{"compound": "WMo2Ni2", "space_group": "C2/m", "system": "-1% axial strain in the [100] direction", "method": "DFT-PBE", "volume per atom [Å^3/atom]": 13.9}